At the r2SCAN+rVV10 level, perovskite-type BaZrO₃ in which magnesium replaces 1 of the barium atoms in 8 formula units (stress-free, space group Amm2, pseudocubic axes a ≤ b ≤ c) (remark: not checked against measurements; includes local shifts around the defects) shows an average polar shift of Zr in the a direction of 0.000 Å, an average polar shift of Zr in the b direction of 0.062 Å and a mean polar displacement Δ_Zr along c of 0.062 Å.
At the RPBE//r2SCAN+rVV10 level, the reaction F(g) → F(surface) on C54-TiSi₂(001), restructured from the clean surface, after adsorbing 0.6 F per nm² (1.57 nm² supercell) (remark: not checked against measurements; a rebuilt layer, which a real surface needn't reach) shows a coverage-averaged reaction energy, 0 → this coverage of -4.92 eV.
According to r2SCAN on r2SCAN+rVV10 geometries, a surface O atom (bonded to O and 2 Ti; 1.3 Å below the adsorbate-free surface's top heavy atom) beside reacted F2 (split into 2 × F (on Ti)) on hydroxylated (001) surface of anatase TiO₂ with 4.7 terminal OH groups per nm² (areal coverage of 0.78 per square nanometer) (remark: the real surface's full reconstruction is left out; other products may be lower) has an O Bader charge (ground state) of -0.66 e.
At the r2SCAN+rVV10 level, Hf₀.₅Zr₀.₅O₂ (polar orthorhombic, No. 29) doped with Al on 6.25% of cation sites and Cl on 3.12% of anion sites (0 GPa, Hf₁₅Zr₁₅Al₂O₆₂Cl₂ quasirandom supercell, single configuration) shows a tr(ε^S)/3 (static, relative) of 23.8, an ε11^S (static, a = long axis) of 19.1, a constant-strain static dielectric constant, b-axis component of 25.4 and a static dielectric tensor component ε33 at fixed strain, with 3 along the polar axis c of 27.0.
At the LAK on r2SCAN geometries level, an O atom (bonded to 2 In and 2 Ga; 2.56 Å from the defect) at an O vacancy holding one H (charge -1; as H on metal; the missing O was bonded to 3 In and 1 Ga; nearest metals In at 1.9 Å, In at 2.0 Å, Ga at 2.1 Å, In at 2.7 Å and Ga at 3.7 Å) in amorphous In-Ga mixed oxide with a molar In-to-Ga ratio of 3:1 (remark: such values missed their lab check; a learned potential made the glass; it may ionize in a larger cell; metals trap two of the electrons, and in HSE06 such forms are almost never as stable as charge +1) shows a ¹⁷O quadrupolar coupling constant C_Q of 1.88 MHz.
According to r2SCAN+rVV10, fluorinated MgO(111) (13.1 nm⁻² bridging F) after adsorption of 8.7 nm⁻² HF (0.92 nm² supercell) (remark: a rebuilt layer, which a real surface needn't reach; from a provisional projection) has a mean ICOHP of the intact back bonds to F, O before the modification (lifted surface Mg bonded to 1 F of the added atoms) of -1.31 eV and a mean ICOHP of the intact back bonds to F, O after the modification (lifted surface Mg bonded to 1 F of the added atoms) of -1.29 eV.
According to DD-r2SCAN, As on Ge's site next to Bi on Ge's site in diamond-cubic Ge (Fd-3m) (in its lowest form at each charge) has an algebraically smallest eigenvalue of Pij, the elastic dipole tensor, in the 0 charge state (positive if the crystal expands) of 6.4 eV, an intermediate principal elastic dipole component, charge 0 (sign convention: positive = expansive) of 6.4 eV and a P1 in the 0 charge state (elastic dipole principal values ordered P1 ≥ P2 ≥ P3, positive for dilatation of the crystal) of 11.2 eV.
According to r²SCAN, an In atom (with a share of the trapped electrons; neighbours O at 2.04, 2.17, 2.22 and 2.44 Å; nearest metal Ga at 2.79 Å; 1.78 Å from the defect) at an O vacancy with one H 4.3 Å away (charge -1; as H on metal; the missing O was bonded to 1 In and 2 Ga; the metals nearest to the vacant site are Ga at 1.6 Å, Ga at 1.7 Å, In at 1.8 Å, Ga at 2.7 Å and Ga at 4.2 Å) in amorphous In-Ga mixed oxide with a molar In-to-Ga ratio of 1:1 (remark: not checked against measurements; a learned potential made the glass; metals trap two of the electrons, and in HSE06 such forms are almost never as stable as charge +1; without the cell's charged background, about 0.2 eV higher per unit of positive charge; with the core hole its sign may differ) has an initial-state In 1s core-level binding energy shift relative to the In average in the defect-free film of 0.08 eV and an initial-state chemical shift of the In 1s XPS binding energy from the same atom's defect-free value of 0.09 eV.
At the ωB97M-V/C-PCM//B3LYP-D4 level, the water-mediated scission of the Si–O bond in the silicon model cluster SiH₂(SiH₃)–OH in the aqueous phase (pure water, 3 explicit water molecules added, via the associative pathway) (remark: this method missed its lab check; in ωB97M-V/SMD it lies below a neighboring minimum, so is no barrier from that side) shows a relative Gibbs free energy of TS1 (Si-O bond forming and 2 H transfers, 25 °C, separated reactants set to zero) of 99.0 kJ/mol and a G_rel of the second TS (Si–O bond rupture with 2 H transfers, 25 °C, isolated reactants = 0) of 97.9 kJ/mol.
At the rev-vdW-DF2 level, the band of the C-C stretch of CH3 bonded to C (mixed with the rock of CH3 bonded to C; the 2nd highest in wavenumber of 3 such; 2 modes per cell) at the reacting site after the step N-H* + Mo(NtBu)2(NMe2)2 → N-Mo(NtBu)2(NMe2)* + HNMe2 on β-Si₃N₄(0001) with 6.0 NH₂/nm² and 6.0 NH/nm² (1.5 nm² surface cell) (remark: not checked against measurements; the product may have lower forms) shows an IIR per cell (E ⊥ surface) of 0.6 km/mol.
According to RPBE, intergranular diffusion of C along the Σ5 (001) twist grain boundary of fcc Cu (remark: the same calculation in r2SCAN missed its lab check) has a carbon interstitial migration energy in the [310] direction of 0.60 eV.
At the HSE06 on r2SCAN geometries level, a Zn atom (bonded to 4 O; 3.54 Å from the defect) at interstitial H (charge -1; as a hydroxyl; nearest metals Zn at 2.4 Å, Zn at 2.5 Å, In at 2.7 Å, In at 2.9 Å and In at 3.0 Å) in amorphous In-Ga-Zn oxide (In:Ga:Zn = 2:1:2) (remark: such values missed their lab check; a learned potential made the glass; it may ionize in a larger cell; metals trap two of the electrons, and in HSE06 such forms are almost never as stable as charge +1; includes a lasting rearrangement of the glass) shows a QCC C_Q for Zn-67 of 21.9 MHz.
According to HSE06 on r2SCAN+rVV10 geometries, a bilayer of GaSe-type GaInSe2 (Se-In-Ga-Se from the bottom) on GaSe-type GaInSe2 (Se-Ga-In-Se from the bottom) in AbbA CbbC stacking (anion positions in capital letters, lowest atomic plane first) (remark: not checked against measurements) has a computed bandgap of 1.93 eV.
According to r2SCAN+rVV10, an isolated Mo adatom on Al(111) whose top layer contains In at a fraction of 1/4 (remark: this method missed its lab check on metal adatoms; functionals disagree on its spin; the added element's arrangement is assumed; one such structure, met by chance) has an adsorption energy vs. the gas-phase atom in the incorporated or restructured geometry of -5.647 eV.
According to rev-vdW-DF2, the band of the torsion of OH bonded to Si (the 2nd highest in wavenumber of 3 such; one mode per cell) at the reacting site after the step Si-O-H* + HfCl4 → Si-O-HfCl3* + HCl (earlier: SiCl4 binds at O-H and loses Cl as HCl, then H2O replaces the grafted group's Cl with OH, releasing HCl (three times)) on low-cristobalite SiO₂(101) (single-silanol coverage: 4.9 nm⁻²) (1.6 nm² surface cell) (remark: not checked against measurements; the product may have lower forms; less sure, as it couples to atoms that were held) has an IIR per cell (E ⊥ surface) of 3.0 km/mol.
According to HSE06 on r2SCAN geometries, an O atom (bonded to 4 In; 3.31 Å from the defect) at an O vacancy (charge 0; the missing O was bonded to 4 In; nearest metals In at 1.7 Å, In at 2.0 Å, In at 2.3 Å, In at 2.7 Å and In at 3.4 Å) in non-crystalline In₂O₃ (remark: such values missed their lab check; a learned potential made the glass) has a ¹⁷O quadrupolar coupling constant C_Q of 2.34 MHz.
According to r2SCAN-D4/SMD//B3LYP-D4 with 12 explicit outer waters, the aqueous equilibrium [Rh(NH3)5(H2O)]³⁺ + NH3 ⇌ [Rh(NH3)6]³⁺ + H2O (remark: the same calculation in ωB97M-V/SMD missed its lab check; the method's mean absolute error on like measurements is 2.9 log units) has a log10 of the stability constant at 25 °C of 6.1.
At the HSE06 ΔSCF on r2SCAN+rVV10 geometries level, an F atom (bonded to C; F-C 1.36 Å; one of 3 alike) of intact adsorbed hexafluoroacetylacetone (enol) on clean (001)-oriented monoclinic HfO₂ surface (areal coverage of 0.95 per square nanometer) (remark: not checked against measurements; the surface is metastable, as it has a lower form; at best metastable, as a reacted form is lower; a bond of the surface opens) shows a core-level F 1s binding-energy shift (relative to F bonded to C in gaseous Hhfac, F-C 1.35 Å) of -1.10 eV.
At the r²SCAN level, SiGe (F-43m) at a substitutional Cd doping level of 7.3×10²⁰ cm⁻³ (Ge-site dopant fraction x = 3.12%) (ordered-alloy model, periodic arrangement of neutral dopant atoms, cell size and shape as in the undoped r2SCAN bulk) (remark: not checked against measurements) shows a SOC-induced change in E_VBM − EF (undoped host, rigid-band approximation, same hole concentration) of 0.056 eV.
At the r²SCAN level, a Zn atom (bonded to 4 O; 3.86 Å from the defect) at an O vacancy with one H 2.1 Å away (charge -1; as H on metal; the missing O was bonded to 2 In and 2 Zn; the metals nearest to the vacant site are Zn at 1.7 Å, In at 2.0 Å, Zn at 2.3 Å, In at 2.6 Å and Zn at 2.6 Å) in amorphous In-Zn mixed oxide with a molar In-to-Zn ratio of 1:3 (remark: such values missed their lab check; a learned potential made the glass; it may ionize in a larger cell; metals trap two of the electrons, and in HSE06 such forms are almost never as stable as charge +1) shows a QCC C_Q for Zn-67 of 14.2 MHz and an asymmetry parameter of the nuclear quadrupole interaction of 0.31.
At the rev-vdW-DF2 level, the elementary step RhCl(PF₃)₂* → Rh(PF₃)₂* + Cl* on Al-covered Rh(111) with 11.4 preadsorbed Al atoms per nm² (supercell area of 1.57 nm²) (remark: this method missed its lab check on clean surfaces' barriers; the surface itself rearranges; counts from the reactant's rearranged layer; the top may be too high, as its layer is in a higher form than the reactant's; the search may have missed a lower arrangement of the layer) shows an ETS relative to the gas-phase reactant of -4.43 eV.
At the r²SCAN level, a Ga atom (neighbours O at 1.84, 1.84, 1.92, 1.94 and 2.10 Å; nearest metal Ga at 2.91 Å; 4.92 Å from the defect) at an O vacancy holding one H (charge 0; as H on metal; the missing O was bonded to 3 Ga; nearest metals Ga at 1.9 Å, Ga at 2.1 Å, Ga at 2.3 Å, Ga at 3.1 Å and Ga at 3.1 Å) in amorphous Ga2O3 (remark: a learned potential made the glass; this form is never the stable one in HSE06) shows an atomic s spin population ρs in the PAW sphere of 0.009 electrons, an on-site p spin magnetisation within the PAW radius of 0.007 electrons and an atomic d spin population ρd within the PAW radius of 0.002 electrons.
At the harmonic transition-state theory on rev-vdW-DF2 level, HCOOH* → CHOH* + O* on Ru(101̄5) with 1.2 2,3-dimethylbutadiene molecules per nm² preadsorbed (1.69 nm² cell, dmbd: 2,3-dimethylbutadiene) (remark: this method missed its lab check on clean surfaces' barriers; any barrier to entering the layer is left out) shows a log10 of the reactive sticking coefficient at 300 °C, neglecting site blocking by the layer of 0.0.
According to HSE, an Ir dopant on a Si site in 4H-CSi (4H polytype, charge 0, spin 1/2, on the hexagonal site of Si, about Cs symmetry, nucleus: C with 3 Si at 1.84 to 1.86 Å and 1 Ir at 2.05 Å, 2.05 Å from the atom with the most spin) has a ¹³C isotropic hyperfine parameter a_iso of 29.0 MHz, an anisotropic ¹³C HFC A_aniso (A∥ = A_iso + 2A_aniso) of 12.1 MHz, an integrated spin magnetization in the atom's Voronoi volume of 0.135 electrons, a s contribution to the site's PAW-sphere spin magnetisation of 0.006 electrons and a spin-up minus spin-down p occupation in the atom's PAW sphere of 0.061 electrons.
At the B3LYP-D4/C-PCM level, the second transition state in the aqueous cleavage of the Si-N bond of SiCl(OH)2-NHSiH3 (a cluster model of nitride with leftover Cl) by HO2⁻ (keeping its O-O bond) (3 further explicit waters, etchant at 1 mol/L, associative path; at this point: H transfer) shows a distance between the central Si and the leaving N of 1.816 Å and an imaginary frequency (absolute value) of 510 cm⁻¹.
At the r²SCAN level, a Zn atom (bonded to 4 O; 3.22 Å from the defect) (the lower in coupling of 2 such) at an O vacancy (charge 0; the missing O was bonded to 2 In and 2 Zn; nearest metals In at 1.7 Å, Zn at 2.1 Å, Zn at 2.4 Å, In at 2.6 Å and Zn at 3.2 Å) in amorphous In-Zn mixed oxide with a molar In-to-Zn ratio of 1:2 (remark: such values missed their lab check; a learned potential made the glass; it may ionize in a larger cell; the sign means little, as η is near 1) shows a QCC C_Q for Zn-67 of -18.7 MHz and an asymmetry parameter of the nuclear quadrupole interaction of 0.90.
According to r²SCAN, a Ga atom (bonded to 4 O; 3.90 Å from the defect) at an O vacancy holding one H (charge -1; as H on metal; the missing O was bonded to 3 Ga; nearest metals Ga at 1.5 Å, Ga at 1.7 Å, Ga at 2.1 Å, Zn at 3.6 Å and Ga at 3.6 Å) in amorphous Ga-Zn mixed oxide with a molar Ga-to-Zn ratio of 2:1 (remark: such values missed their lab check; a learned potential made the glass; metals trap two of the electrons) has a ⁷¹Ga quadrupolar coupling constant C_Q of -18.0 MHz and an asymmetry parameter of the nuclear quadrupole interaction of 0.57.
According to TASK, regular As-As bond + 2 F, near the Al₂O₃/In₀.₅Ga₀.₅As(001) interface, As-terminated (1.2 Å from interface 2 on the In₀.₅Ga₀.₅As side, bottom As-terminated In₀.₅Ga₀.₅As(001) surface in contact with Al₂O₃) (remark: one site in one model; one charge is only metastable; the passivant doesn't stay bonded at the defect; includes a wider rearrangement of the stack; the same calculation in HSE06 missed its lab check) has an ε(0/-1) − E_VBM, In₀.₅Ga₀.₅As of -0.36 eV.
According to HSE, Cr on Al's site in rhombohedral LaAlO3 (R-3c) (in its lowest form at each charge) (remark: rough, as the host's stress is far from linear; not checked against measurements) has a defect relaxation volume for q = 0 of 4.4 Å3.
At the PBEsol ΔSCF on HSE06 geometries level, a C atom (bonded to 3 Si at 1.78 Å; 2.0 Å from the defect's centre; 3.2 Å into the 4H-SiC from the interface at the C face (000-1) of 4H-SiC) at a Si vacancy (charge -3; spin moment 1 μB; 3.8 Å into the 4H-SiC from the interface at the C face (000-1) of 4H-SiC) in a stack of SiO₂ on the (0001) and (000-1) surfaces of 4H-SiC (remark: atoms' shifts narrowly missed their lab check; one small model of the interface; the mean of any spin-split line) shows a C 1s XPS peak shift toward higher binding energy relative to the mean line inside defect-free 4H-SiC of -2.84 eV.
At the r2SCAN+rVV10 level, perovskite KTaO3 with 1 Nb for Ta in 8 formula units (stress-free, space group R3m) (remark: not checked against measurements) shows a VBM O fraction of 1, a fraction of Ta character at the bottom of the conduction band of 0.67, a fraction of Nb character at the bottom of the conduction band of 0.26 and a fraction of O character at the bottom of the conduction band of 0.05.
At the r2SCAN+rVV10 level, barium-doped Hf₀.₅Zr₀.₅O₂ in the polar Pca2_1 phase, Ba on 3.12% of cation sites with compensating V_O on 1.56% of O sites (film orientation (111), biaxial strain 0%, one Zr₁₆Hf₁₅BaO₆₃ SQS, switching path: uniform, via Pbcm, oxygen through the cation planes) shows a volume per cation site at the transition state of 33.27 Å3 and a computed bandgap (at the transition state) of 4.10 eV.